Calculations on gaseous TaCl (name: tantalum monochloride) with binary-encounter-Bethe (BEB) theory on Hartree-Fock orbitals with an ωB97M-V threshold (remark: not checked against measurements; its ionization threshold is unsure; Hartree-Fock's electronic state may differ from DFT's; a ground state's spin is unsure) yield a Maxwellian EII rate coefficient at kT_e = 2 eV of 7.7e-16 m³/s, a Maxwellian EII rate coefficient at kT_e = 3 eV of 4.3e-15 m³/s, a Maxwellian EII rate coefficient at kT_e = 5 eV of 2e-14 m³/s and a Maxwellian EII rate coefficient at kT_e = 10 eV of 8e-14 m³/s.
With HSE06 on r²SCAN geometries, we obtain for an In atom (bonded to 4 O; to 5 O without the defect; 2.32 Å from the defect) at an O vacancy (charge 0; the missing O was bonded to 1 In, 1 Ga and 1 Zn; nearest metals Ga at 1.6 Å, Zn at 1.7 Å, In at 2.3 Å, In at 3.0 Å and Zn at 3.1 Å) in non-crystalline In–Ga–Zn oxide with [In]:[Ga]:[Zn] = 4:2:3 (remark: such values missed their lab check, which had only other elements; a learned potential made the glass) a C_Q (e²qQ/h) of ¹¹⁵In of 226 MHz.
Calculations on the Σ3 (110) twist grain boundary in bcc Mo with r2SCAN yield a radius of the largest interstitial hole, to the nearest nucleus of 1.93 Å.
With LAK on r²SCAN geometries, we obtain for an O atom (bonded to 1 Ga and 2 Zn at 1.81 to 1.95 Å) (the lower in coupling of 2 such) in amorphous Ga-Zn oxide (Ga:Zn = 1:2) (defect-free, quenched sample 1) (remark: such values missed their lab check; a learned potential made the glass; the sign means little, as η is near 1) a C_Q(¹⁷O) of 3.75 MHz.